Computed values

Q: What does LAK ΔSCF on r2SCAN geometries give for a Hf atom (bonded to 7 O at 1.96 to 2.78 Å; 2.9 Å into the monoclinic HfO2(010) from the electrode's outer plane) in a stack of monoclinic HfO2(010) between TiN(001) electrodes (remark: atoms' shifts narrowly missed their lab check; one small model of the interface; the stack has a lower, rebuilt form; a final state screened by an electron from the metal, up to 1 eV under the poorly screened one; the oxide's binding energies are probably too high)?
A: The difference of the Hf 4f binding energy from that of gaseous HfF4 (the solid's counted from the Fermi level, and the gas's from the vacuum level) is -7.86 eV.